Calculated properties

## Si$_{0.5}$Ge$_{0.5}$(100)-(2×1):H surface (initially one H per dimer atom) with HCl added at a coverage of 0.8 nm⁻², recoil ejection of GeH2 from the surface, kick along the outward normal to the group GeH2 as a whole, which has 1 Ge-Si and 1 Ge-Ge bonds to the surface and whose Ge lies 1.76 Å below the highest atom, 1.22 nm² cell at 0 K, one trajectory after a recoil of 5.417 eV
r2SCAN molecular dynamics results
magnetic moment summed over the atomic spheres of the GeH$_{2}$ at 13.99 fs: 0.00 Bohr magnetons
magnetic moment summed over the atomic spheres of the GeH$_{2}$ at 31.59 fs: 0.00 Bohr magnetons
magnetic moment summed over the atomic spheres of the GeH$_{2}$ at 51.39 fs: 0.00 Bohr magnetons
magnetic moment summed over the atomic spheres of the GeH$_{2}$ at 82.85 fs: 0.00 Bohr magnetons
magnetic moment summed over the atomic spheres of the GeH$_{2}$ at 142.75 fs: 0.00 Bohr magnetons

## gaseous SiH2(NCMe)⁺, doublet, cation of: (acetonitrile)dihydridosilicon
ωB97X-D3(BJ) results
Si Hirshfeld charge: 0.51 e
partial charge (Hirshfeld) per terminal H on the central Si: -0.01 e
Hirshfeld charge on the acetonitrile ligand: 0.51 e
Hirshfeld atomic spin population of silicon: 0.79
Hirshfeld spin density on each terminal H of the central Si atom: 0.05
Hirshfeld spin population on the acetonitrile ligand: 0.10